{"compound": "RhSrKF6", "space_group": "P312, #149", "method": "PET-MAD-S 1.6 (machine-learned potential)", "lowest ω_opt(Γ) (< 0 if imaginary) [cm^-1]": -66.04}
{"compound": "Rb2MnF4", "space_group": "I4/mmm", "method": "HSE06", "remark": "not the ground state", "lowest ω_opt(Γ) (< 0 if imaginary) [cm^-1]": 68.13}
{"compound": "SiTe", "space_group": "Cmc21, #36", "system": "-3% biaxial strain in the (010) plane", "method": "r2SCAN+D3(BJ)", "lowest ω_opt(Γ) (< 0 if imaginary) [cm^-1]": 56.76}
{"compound": "Mg6Ni3RhCo2", "space_group": "Immm, #71", "system": "-1% biaxial strain in the (001) plane", "method": "r2SCAN", "lowest ω_opt(Γ) (< 0 if imaginary) [cm^-1]": 86.07}